Computed values

r²SCAN+rVV10 predicts that the reaction Si-N + HCl → Si-Cl + H-N of one molecule with one Si-N bond in amorphous hydrogenated silicon carbonitride (a-SiCN:H) containing 39 at.% hydrogen (Si36N22C28H54 model) (at one 1.79 Å bond picked for a low product and as typical, with the attacked Si bonded to 4 N, and the leaving N to 3 Si at angles of 112° and 127° to the bond, in the product) (remark: the glass is a bond-switching model) has a Bader charge on the attacked Si atom of 3.08 e, a net Bader charge on the departing N of -2.04 e, a Bader charge on the Cl atom of the molecule of -0.78 e and a Bader charge q(H) of the transferred atom of 0.47 e.
r²SCAN+rVV10 gives the reaction Si-CH3 + HCl → Si-Cl + CH4 of one molecule with one Si-CH3 bond in hydrogenated amorphous SiC with 42 atomic percent hydrogen (simulated as Si40C44H60) (at one 1.88 Å bond picked for a low transition state and as typical, with the attacked Si bonded to 4 C, and the leaving C to 3 H and 1 Si at angles of 106°, 108° and 120° to the bond, in the product) (remark: the glass is a bond-switching model) a Bader charge on the attacked Si atom of 2.80 e and a Bader charge on the Cl atom of the molecule of -0.77 e.
r²SCAN+rVV10 gives the reaction Si-CH3 + H2S → Si-SH + CH4 of one molecule with one Si-CH3 bond in low-k organosilicate glass (SiCOH) with a 2:3 CH3:Si ratio (Si27C18O45H54 supercell) (at one 1.84 Å bond picked for a low product, with the attacked Si bonded to 3 O and 1 C, and the leaving C to 3 H and 1 Si at angles of 110°, 111° and 111° to the bond, in the product) (remark: the glass is a bond-switching model) a Bader charge on the attacked Si atom of 3.14 e and a Bader charge on the S atom of the molecule of -0.70 e.
r²SCAN+rVV10 predicts that the reaction Si-O + HCl → Si-Cl + H-O of one molecule with one Si-O bond in organosilicate glass (SiCOH) with CH2 as a quarter of its bridges (modelled as Si32C16O48H32) (at one 1.63 Å bond picked for a low transition state, with the attacked Si bonded to 2 O and 2 C, and the leaving O to 2 Si at an angle of 134° to the bond, in the product) (remark: the glass is a bond-switching model; the attacked bond doesn't fully break) has a Bader charge on the attacked Si atom of 2.95 e, a net Bader charge on the departing O of -1.51 e, a Bader charge on the Cl atom of the molecule of -0.76 e and a Bader charge q(H) of the transferred atom of 0.66 e.
r²SCAN+rVV10 predicts that the reaction Si-O + HBr → Si-Br + H-O of one molecule with one Si-O bond in amorphous SiO2 (at one 1.61 Å bond picked as typical, with the attacked Si bonded to 4 O, and the leaving O to 2 Si at an angle of 158° to the bond, at the transition state) (remark: a learned potential made the glass) has a Bader charge on the attacked Si atom of 3.14 e, a net Bader charge on the departing O of -1.51 e, a Bader charge on the Br atom of the molecule of -0.65 e and a Bader charge q(H) of the transferred atom of 0.65 e.
r²SCAN+rVV10 gives the reaction Si-N + H2 → Si-H + H-N of one molecule with one Si-N bond in SiOCN glass (H atomic fraction 11%, model stoichiometry Si40O40N18C10H14) (at one 1.73 Å bond picked for a low transition state, with the attacked Si bonded to 2 O, 1 N and 1 C, and the leaving N to 3 Si at angles of 107° and 135° to the bond, with the molecule beside it, before it reacts) (remark: the glass is a bond-switching model) a Bader charge on the attacked Si atom of 3.08 e, a net Bader charge on the departing N of -2.31 e, a Bader charge q of the attacking H from the incoming molecule of -0.01 e and a Bader charge q(H) of the transferred atom of 0.01 e.